First-principles data

[PBEsol ΔSCF on r2SCAN+rVV10 geometries] hydroxylated monoclinic HfO2(-111), with 2.3 terminal OH and 2.3 bridging OH per nm², surface Hf atom (bonded to 6 O, and to N of the adsorbate; 1.8 Å below the adsorbate-free surface's top heavy atom) beside intact adsorbed tBuNH2, coverage 0.76 per nm² (remark: its lab check passed, but had no case like this; less sure for a transition metal in a compound): Hf 4f7/2 binding energy shift relative to the substrate peak = 0.12 eV